Calculated properties

Crystal  Case  Functional  Remark  Result
gallium zinc oxide (amorphous, 1 Ga per 2 Zn)  Zn atom (bonded to 4 O; 3.74 Å from the defect) at an O vacancy holding two H (charge +2; as one H on metal and a hydroxyl; the missing O was bonded to 1 Ga and 3 Zn; nearest metals Ga at 1.7 Å, Zn at 2.1 Å, Zn at 2.3 Å, Zn at 2.9 Å and Ga at 3.4 Å)  r2SCAN  such values missed their lab check; a learned potential made the glass  ⁶⁷Zn quadrupole coupling constant (C_Q) -17.2 MHz; asymmetry parameter η of the electric field gradient tensor 0.69
indium zinc oxide (amorphous, 1 In per 3 Zn)  Zn atom (bonded to 4 O; to 5 O without the defect; 2.27 Å from the defect) at interstitial H (charge -1; as a hydroxyl; nearest metals Zn at 2.3 Å, Zn at 2.4 Å, Zn at 2.5 Å, Zn at 2.5 Å and Zn at 2.5 Å)  LAK on r²SCAN geometries  such values missed their lab check; a learned potential made the glass; it may ionize in a larger cell; metals trap two of the electrons, and in HSE06 such forms are almost never as stable as charge +1  ⁶⁷Zn quadrupole coupling constant (C_Q) 21.5 MHz
amorphous Ga-Zn oxide (Ga:Zn = 2:1)  Zn atom (bonded to 4 O; 3.41 Å from the defect) at an O vacancy holding one H (charge -1; as H on metal; the missing O was bonded to 2 Ga and 2 Zn; nearest metals Ga at 1.6 Å, Ga at 2.1 Å, Zn at 2.4 Å, Zn at 3.3 Å and Zn at 3.4 Å)  HSE06 on r²SCAN geometries  such values missed their lab check; a learned potential made the glass; metals trap two of the electrons; includes a lasting rearrangement of the glass  ⁶⁷Zn quadrupole coupling constant (C_Q) 18.9 MHz
indium zinc oxide (amorphous, 1 In per 5 Zn)  Zn atom (bonded to 3 O; to 4 O without the defect; 1.67 Å from the defect) at an O vacancy (charge 0; the missing O was bonded to 4 Zn; nearest metals Zn at 1.7 Å, Zn at 1.7 Å, Zn at 1.8 Å, Zn at 2.4 Å and Zn at 3.2 Å)  LAK on r²SCAN geometries  such values missed their lab check; a learned potential made the glass  ⁶⁷Zn quadrupole coupling constant (C_Q) 13.9 MHz
amorphous In-Ga-Zn-O (In:Ga:Zn = 5:1:6)  Zn atom (bonded to 4 O; 3.24 Å from the defect) at an O vacancy (charge +2; the missing O was bonded to 2 In and 2 Zn; nearest metals Zn at 2.1 Å, In at 2.2 Å, In at 2.3 Å, Zn at 2.4 Å and Zn at 3.2 Å)  LAK on r²SCAN geometries  such values missed their lab check; a learned potential made the glass  ⁶⁷Zn quadrupole coupling constant (C_Q) 18.7 MHz
amorphous In-Ga-Zn oxide (In:Ga:Zn = 1:1:4)  Zn atom (with a share of the trapped electrons; neighbours O at 2.04, 2.05 and 2.11 Å; nearest metal Zn at 2.58 Å; 1.67 Å from the defect) at an O vacancy (charge 0; the missing O was bonded to 3 Zn; nearest metals Zn at 1.6 Å, Zn at 1.7 Å, Zn at 2.1 Å, Zn at 3.0 Å and Zn at 3.0 Å)  r2SCAN  such values missed their lab check; a learned potential made the glass  ⁶⁷Zn quadrupole coupling constant (C_Q) -9.7 MHz; asymmetry parameter η of the electric field gradient tensor 0.34
gallium zinc oxide (amorphous, 1 Ga per 1 Zn)  Zn atom (bonded to 4 O; 2.69 Å from the defect) at interstitial H (charge +1; as a hydroxyl; nearest metals Ga at 2.4 Å, Zn at 2.6 Å, Zn at 2.6 Å, Ga at 2.6 Å and Zn at 2.7 Å)  LAK on r²SCAN geometries  such values missed their lab check; a learned potential made the glass  ⁶⁷Zn quadrupole coupling constant (C_Q) -13.3 MHz
amorphous In-Ga-Zn oxide (In:Ga:Zn = 1:3:6)  Zn atom (bonded to 4 O; 3.62 Å from the defect) at interstitial H (charge -1; as a hydroxyl; nearest metals Zn at 2.4 Å, In at 2.6 Å, Ga at 2.6 Å, Ga at 2.6 Å and Zn at 2.7 Å)  LAK on r²SCAN geometries  such values missed their lab check; a learned potential made the glass; metals trap two of the electrons, and in HSE06 such forms are almost never as stable as charge +1  ⁶⁷Zn quadrupole coupling constant (C_Q) -29.3 MHz
indium zinc oxide (amorphous, 1 In per 2 Zn)  Zn atom (bonded to 4 O; 2.62 Å from the defect) at interstitial H (charge -1; as H on metal; nearest metals Zn at 1.6 Å, In at 1.9 Å, Zn at 2.1 Å, Zn at 2.6 Å and Zn at 3.2 Å)  LAK on r²SCAN geometries  such values missed their lab check; a learned potential made the glass; usually not the lowest form at this charge  ⁶⁷Zn quadrupole coupling constant (C_Q) 17.5 MHz
gallium zinc oxide (amorphous, 1 Ga per 5 Zn)  Zn atom (bonded to 4 O at 1.90 to 2.07 Å), pristine structure from quench run 7  LAK on r²SCAN geometries  such values missed their lab check; a learned potential made the glass  ⁶⁷Zn quadrupole coupling constant (C_Q) 23.9 MHz
amorphous In-Ga-Zn oxide (In:Ga:Zn = 3:1:1)  Zn atom (bonded to 4 O at 1.96 to 2.00 Å), defect-free, quenched sample 8  LAK on r²SCAN geometries  such values missed their lab check; a learned potential made the glass  ⁶⁷Zn quadrupole coupling constant (C_Q) 13.5 MHz
amorphous In-Ga-Zn-O (In:Ga:Zn = 2:1:3)  Zn atom (bonded to 4 O and 1 H; to 5 O without the defect; 1.76 Å from the defect) at an O vacancy holding one H (charge +1; as H on metal; the missing O was bonded to 1 In, 1 Ga and 2 Zn; nearest metals Zn at 1.8 Å, Zn at 1.9 Å, In at 2.2 Å, Ga at 2.3 Å and Zn at 3.4 Å)  HSE06 on r²SCAN geometries  such values missed their lab check; a learned potential made the glass  ⁶⁷Zn quadrupole coupling constant (C_Q) -15.2 MHz
amorphous In-Ga-Zn-O (In:Ga:Zn = 1:1:2)  Zn atom (bonded to 4 O; 2.25 Å from the defect) at an O vacancy holding two H (charge +2; as one H on metal and a hydroxyl; the missing O was bonded to 2 In and 2 Zn; nearest metals Zn at 1.9 Å, In at 2.2 Å, In at 2.5 Å, Zn at 2.6 Å and Ga at 3.3 Å)  r2SCAN  such values missed their lab check; a learned potential made the glass  ⁶⁷Zn quadrupole coupling constant (C_Q) 21.7 MHz; asymmetry parameter η of the electric field gradient tensor 0.28
indium zinc oxide (amorphous, 2 In per 1 Zn)  Zn atom (bonded to 5 O; 3.94 Å from the defect) at an O vacancy with one H 4.4 Å away (charge -1; as H on metal; the missing O was bonded to 2 In and 2 Zn; the metals nearest to the vacant site are In at 1.8 Å, In at 2.0 Å, Zn at 2.2 Å, Zn at 3.2 Å and In at 3.5 Å)  r2SCAN  such values missed their lab check; a learned potential made the glass; the structure isn't a minimum in HSE06; it may ionize in a larger cell; metals trap two of the electrons, and in HSE06 such forms are almost never as stable as charge +1  ⁶⁷Zn quadrupole coupling constant (C_Q) -19.7 MHz; asymmetry parameter η of the electric field gradient tensor 0.11